Formula	Space group	Case	Method	Remark	Result
diamond(100)-(2×1), with one H on each dimer atom, after replacing 7.9 H per nm² by Br	-	reaction H(surface) + HBr(g) → Br(surface) + H2(g), cell area 1.01 nm²	rev-vdW-DF2//r²SCAN+rVV10	r2SCAN+rVV10 missed its lab check on metals	integral reaction energy at this coverage, averaged from zero coverage 0.73 eV; coverage-averaged reaction energy, 4.0 nm⁻² → this coverage 0.96 eV
aqueous conversion of [Co(CH2N5)(OH)(H2O)4]⁺ (octahedral, singlet, ligand bound by 1 ring N) to [Co(CH3N5)(OH)2(H2O)3]⁺ (octahedral, singlet, ligand bound by 1 ring N, protonated at ring N)	-	balanced by liquid water; ligand, in any protonation state: 5-aminotetrazolate	PBE0-D3(BJ)/SMD//B3LYP-D4 with no outer waters	not checked against measurements; a structure keeps a stray imaginary mode	ΔG°(25 °C) 0.9 kJ/mol
ligand-exchange pathway from WO2Cl2 + GeH4 to WH(O)2Cl + GeH3Cl in the gas phase	-	-	CCSD(T)//ωB97X-D3(BJ)	not checked against measurements	ΔH of reaction at 298 K 63.7 kJ/mol
Pt(cyclo[CCHCHCHCH]) adsorbed on Pt(111)	-	-	RPBE//rev-vdW-DF2	the same calculation in rev-vdW-DF2 missed its lab check; an adsorbate's ring lies on the surface, and has nearly left its metal	ΔE<sub>f</sub> (vs. Pt(s), CH<sub>4</sub>(g), H<sub>2</sub>(g)) 7.50 eV
CoAl	Pm-3m, No. 221	under uniaxial strain perpendicular to (100), in-plane lattice parameters fixed	RPBE	past the first instability in r2SCAN	true tensile stress at 66% strain 33.3 GPa
gaseous V(SiMe3)Cl3⁻	-	triplet, anion of: trichloro(trimethylsilyl)vanadium	ωB97X-D3(BJ)	-	zero-point energy 3.126 eV
α-cristobalite SiO<sub>2</sub>(101) at a hydroxyl coverage of 4.9 nm⁻² (one OH per silanol Si)	-	reaction O-SiH2(SiH3)* + H2O → O-SiH2(OH)* + SiH4 (co-reactant's ligand exchange; following O-H* + Si3H8 → O-SiH2(SiH3)* + SiH4; the grafted Si is bonded to one O of the surface), simulation cell of area 1.63 nm²	r²SCAN+rVV10	-	highest occupied level of the slab relative to the vacuum level before the reaction -7.14 eV; E<sub>LUMO</sub> − E<sub>vac</sub> of the slab before reaction -1.45 eV; change in the supercell dipole moment along the outward surface normal from the pre-reaction surface to the TS -0.26 e Å
the aqueous cleavage of the Ge-O bond of Ge(OH)3-OGe(OH)3 (a cluster model of GeO2) by HF2⁻	-	1 further explicit water, etchant at 1 mol/L, associative path	LC-ωPBE-D3(BJ)/SMD//B3LYP-D4	this method missed its lab check; with so few waters the barrier may be far off	activation free energy at 25 °C (largest rise from the reactants or any earlier minimum) 27.6 kJ/mol; log₁₀(k<sub>TST</sub>/s⁻¹) per bond (25 °C, [etchant] = 1 M) 7.9
two P atoms substituting for neighbouring Se atoms in the same atomic plane of free-standing monolayer 2H-WSe<sub>2</sub>	-	-	HSE	such values missed their lab check	ε(-1/0) − E<sub>v</sub> 0.59 eV; E<sub>c</sub> − ε(-1/0) 1.49 eV; vacuum-referenced (0/-1) charge transition level -4.89 eV; ε(-2/-1) − E<sub>v</sub> 1.52 eV; E<sub>c</sub> − ε(-2/-1) 0.56 eV; vacuum-referenced (-1/-2) charge transition level -3.96 eV
single F atom on free-standing graphene with a 5-7-7-5 (Stone-Wales) defect	-	at the transition state for permeation	r²SCAN+rVV10	bonds of the sheet break open	perpendicular distance to the sheet mid-plane 0.22 Å; Bader charge on F -0.65 e; atomic magnetic moment of F, integrated over the PAW sphere 0.01 Bohr magnetons; distance from the guest F to the nearest C atom in the sheet 1.38 Å; displacement of the most displaced sheet atom 1.37 Å; energy cost of deforming the sheet 6.21 eV
beta-Ga<sub>2</sub>O<sub>3</sub>	-	C<sub>O</sub> defect, charge -1, spin 1/2, on the O site with 3 Ga at a mean 1.87 Å, about Cs symmetry, nucleus: Ga with 1 C at 1.90 Å and 5 O at 1.97 to 2.24 Å, 1.9 Å from the atom with the most spin	r²SCAN on HSE06 geometries	the isotropic part lacks core polarization; in a test radical the isotropic part was over 25% off the all-electron value	gallium-69 contact hyperfine constant -233 MHz; dipolar hyperfine coupling T(⁶⁹Ga) (A∥ = A<sub>iso</sub> + 2T) 6.68 MHz
Rh	Fm-3m, No. 225	(111) cleavage through a layer of substitutional Ti on Rh sites, Ti coverage 4.0 atoms nm⁻² or 1 per 4 primitive 1×1 cells, no net cell charge, cleavage through a 2.19 Å interlayer gap	r²SCAN+rVV10 on r²SCAN geometries	not checked against measurements; r2SCAN probably overstates the clean faces' magnetism	change in rigid work of separation per Ti atom relative to the pure crystal 0.38 eV; peak cohesive stress in unrelaxed cleavage, approximated by the stress at r2SCAN's peak-stress opening 37.5 GPa; relative change in peak traction compared with the pure crystal, estimated at the r2SCAN peak opening 1.2 %
GaAs	F-43m, No. 216	interstitial Li at the Ga core of the 60° perfect dislocation, Burgers vector 1/2⟨110⟩, line along ⟨110⟩, glide plane (111), core structure: glide set, with a 5/7 ring and a single period, one defect per 16.0 Å of line	HSE06 on r²SCAN geometries	the same calculation in r2SCAN missed its lab check in Si; includes the potential of a charged line, which depends on the cell	dislocation binding energy of the defect with charge +1, positive if attractive 0.03 eV
ferroelectric LiNbO<sub>3</sub>	R3c, No. 161	Rh<sub>Li</sub> defect	r²SCAN	-	Bader charge on Rh for defect charge state q = +5 1.99 e; Bader charge on Rh for defect charge state q = +4 1.85 e; Bader charge on Rh for defect charge state q = +3 1.66 e; Bader charge on Rh for defect charge state q = +2 1.39 e; Bader charge on Rh for defect charge state q = 0 0.86 e; Bader charge on Rh for defect charge state q = -2 0.18 e
HCOOH* → HCOO* + H* on Mo(110) precovered with 2.9 (CH<sub>3</sub>)<sub>3</sub>CN/nm²	-	A = 1.75 nm²	harmonic transition-state theory on r²SCAN+rVV10//rev-vdW-DF2	the same calculation in rev-vdW-DF2 missed its lab check on clean surfaces' barriers	log10 of the forward rate coefficient in s⁻¹ at 200 °C 10.0; log10 of the forward rate coefficient in s⁻¹ at 300 °C 10.5; log10 of the forward rate coefficient in s⁻¹ at 400 °C 10.9; base-10 logarithm of the per-site reverse rate constant in s⁻¹ at 300 °C and unit coverages -3.5
CO adsorbed on Al/Ir-terminated IrAl(110) precovered with 6.8 Al(CH3) per nm²	-	1.02 nm² cell	rev-vdW-DF2	-	shortest interfacial C–Ir bond, adsorbate C to surface Ir 1.86 Å; C–O bond length in the adsorbate 1.17 Å
zinc-blende SiGe	-	B<sub>Si</sub>–V<sub>Si</sub>, ordered alloy, total magnetic moment 1 μB for q = -2 and 0 μB for q = -3	DD-r²SCAN	the spin is unsure; the same atoms are lower as another defect; a lower electronic state was found; the pair isn't bound at some charges; such values missed their lab check	full width at half maximum of the emission band at 0 K for hole capture at charge -3 0.10 eV
the reaction PtCl2(CO)2* → PtCl2(CO)* + CO* on Si-terminated PtSi(011) (axes b < a < c) precovered with 5.7 I per nm²	-	1.58 nm² cell	rev-vdW-DF2	this method missed its lab check on clean surfaces' barriers; the surface itself rearranges; the layer rearranges into a higher form than its reference, and a lower one may exist; getting through the layer probably has a higher barrier; only an estimate, as no saddle converged; it binds differently on the clean surface; the clean surface's value is doubtful	change in transition-state energy from the clean surface, with both energies relative to the gas 2.45 eV
bimolecular gas-phase exchange Al(CH<sub>3</sub>)<sub>2</sub>Cl + SiH(CH<sub>3</sub>)<sub>3</sub> → AlH(CH<sub>3</sub>)Cl + Si(CH<sub>3</sub>)<sub>4</sub>	-	-	ωB97M-V//ωB97X-D3(BJ)	not checked against measurements	ΔH of reaction at 298 K 1.5 kJ/mol; Gibbs free energy of reaction at 100 °C and 1 bar 7.9 kJ/mol; Gibbs free energy of reaction at 200 °C and 1 bar 9.2 kJ/mol; Gibbs free energy of reaction at 300 °C and 1 bar 10.3 kJ/mol; Gibbs free energy of reaction at 400 °C and 1 bar 11.3 kJ/mol
amorphous In-Ga oxide (In:Ga = 3:1)	-	O atom (bonded to 3 In and 1 Ga at 1.89 to 2.36 Å), defect-free, quenched sample 8	r²SCAN	such values missed their lab check; a learned potential made the glass	¹⁷O quadrupole coupling C_Q (eQV_zz/h) -2.15 MHz; quadrupole asymmetry parameter η 0.73
TiTaN<sub>2</sub>	I4<sub>1</sub>/amd, No. 141	Rh<sub>Ti</sub> defect, ordered alloy	PBEsol on r²SCAN geometries	not checked against measurements	defect formation energy of dissolved Rh, chemical potentials fixed by bulk Rh and bulk Ti 5.05 eV
second intermediate in the aqueous cleavage of the Si-N bond of Si(OSiH3)3-NHSiH3 (a cluster model of silicon oxynitride) by H2F3⁻	-	3 further explicit waters, etchant at 1 mol/L, associative path; at this point: adduct	ωB97M-V/SMD//B3LYP-D4	-	Wiberg bond index of the Si–N bond to the leaving group 0.46; intrinsic atomic orbital (IAO) charge on the Si center 1.87 e; leaving-nitrogen IAO charge -0.95 e; new-bond Si–F Wiberg index 0.48
bare bixbyite In2O3(111)	-	I atom (in H2ISi; bonded to Si) of reacted SiH2I2 (split into H2ISi (on O) and I (on In)), coverage 0.56 per nm²	r²SCAN+rVV10	other products may be lower	I–Si bond length 2.54 Å; perpendicular height above the outermost heavy atom of the adsorbate-free substrate 1.7 Å
HF<sub>2</sub>⁻-induced cleavage of the Si-C bond of SiF<sub>3</sub>-CH<sub>2</sub>NH<sub>2</sub> in water (cluster model of an as-deposited or plasma-treated low-k film)	-	1 M etchant, 3 more waters treated explicitly, associative channel	ωB97M-V/SMD//B3LYP-D4	this method missed its lab check	ΔG for forming the first intermediate, an adduct, from the separate reactants at 25 °C -67.5 kJ/mol; Gibbs energy of the Si–F bond-forming transition state (TS2) at 25 °C measured from the reactants at infinite separation -42.0 kJ/mol; Gibbs free energy of the second intermediate (adduct) relative to the separated reactants at 25 °C -82.6 kJ/mol; Gibbs energy of the third transition state relative to the separated reactants (Si-C breaks and 3 H transfers, 25 °C) 39.8 kJ/mol; ΔG<sub>PC</sub> relative to isolated reactants (T = 25 °C) -180.8 kJ/mol
a-InGaO (In:Ga = 2:1)	-	Ga atom (bonded to 4 O; to 5 O without the defect; 2.22 Å from the defect) at an O vacancy (charge 0; the missing O was bonded to 2 In and 2 Ga; nearest metals Ga at 1.6 Å, In at 2.1 Å, Ga at 2.2 Å, In at 2.4 Å and Ga at 3.4 Å)	r²SCAN	not checked against measurements; a learned potential made the glass; the structure isn't a minimum in HSE06; with the core hole its sign may differ	initial-state ΔBE(Ga 1s) vs. the Ga mean in the defect-free film 0.34 eV; initial-state contribution to the Ga 1s binding energy shift, referenced to the same atom with no defect present 0.42 eV
a-InZnO (In:Zn = 1:5)	-	Zn atom (bonded to 4 O; 3.32 Å from the defect) at an O vacancy (charge +2; the missing O was bonded to 4 Zn; nearest metals Zn at 2.2 Å, Zn at 2.2 Å, Zn at 2.3 Å, Zn at 2.6 Å and In at 2.9 Å)	HSE06 on r²SCAN geometries	such values missed their lab check; a learned potential made the glass	⁶⁷Zn C_Q 28.4 MHz
wurtzite AlN	P63mc	C on N's site next to Li on Al's site, charge 0, spin 1/2, about Cs symmetry, nucleus: Al with 3 N at 1.87 to 1.89 Å and 1 C at 2.21 Å, 2.21 Å from the atom with the most spin, mean of 2 alike	r²SCAN on HSE06 geometries	this charge is never the stable one; the isotropic part lacks core polarization	²⁷Al Fermi contact coupling A<sub>iso</sub> 24.0 MHz; ²⁷Al dipolar hyperfine coupling b (A<sub>∥</sub> = a<sub>iso</sub> + 2b) 8.86 MHz
a-InGaO (In:Ga = 1:2)	-	In atom (bonded to 6 O; 3.21 Å from the defect) at interstitial H (charge -1; as a hydroxyl; nearest metals Ga at 2.4 Å, Ga at 2.5 Å, Ga at 2.8 Å, In at 2.9 Å and In at 3.2 Å)	r²SCAN	such values missed their lab check, which had only other elements; a learned potential made the glass; metals trap two of the electrons, and in HSE06 such forms are almost never as stable as charge +1; includes a lasting rearrangement of the glass	¹¹⁵In NMR quadrupolar coupling parameter C_Q 243 MHz; quadrupole asymmetry parameter η 0.54
Ga<sub>7</sub>AlAs<sub>8</sub>	F-43m, No. 216	W<sub>Al</sub> defect, ordered alloy	r²SCAN	the spin is unsure	unpaired-spin count for q = +1 2; unpaired-spin count for q = -1 0.0; μ_W in the PAW sphere at defect charge state q = +1 1.56 Bohr magnetons
fcc Ni	-	Zr<sub>Ni</sub>–V<sub>Ni</sub>, in the lowest-energy configuration along its migration path	RPBE	this method missed its lab check	minimum principal component of the elastic dipole tensor (positive = expansive) 1.0 eV; intermediate eigenvalue of the elastic dipole tensor (positive for lattice expansion) 7.2 eV; maximum eigenvalue of the elastic dipole tensor P<sub>ij</sub> (positive = expansive) 8.2 eV
hexagonal La2O3	P-3m1	F on O's site next to Ge on La's site, in its lowest form at each charge	DD-r²SCAN	not checked against measurements	relaxation volume at charge +2, Fermi level at the top of the valence band 0.7 Å³; relaxation volume at charge +2, Fermi level at the bottom of the conduction band 1.7 Å³; rate of change of the formation energy with equibiaxial tensile strain in (001), charge +2, Fermi level at the top of the valence band 221 meV/%; strain derivative of the defect formation energy for uniaxial stress along [100] (tensile strain positive), charge state +2, E<sub>F</sub> at the VBM, minimum over defect orientations 11 meV/%; formation energy change per unit tensile strain under [100] uniaxial stress, highest value over orientations, q = +2, E<sub>F</sub> at the valence band maximum 58 meV/%
rutile GeO2	P42/mnm	Mo on Ge's site, charge +1, spin 1/2, about D2h symmetry, nucleus: Ge with 6 O at 1.85 to 1.92 Å, 2.94 Å from the atom with the most spin, mean of 2 alike	DD-PBE0 on HSE06 geometries	the isotropic part lacks core polarization	isotropic component of the germanium-73 hyperfine tensor -44.8 MHz; ⁷³Ge axial hyperfine parameter b (defined by A∥ = a + 2b) -0.91 MHz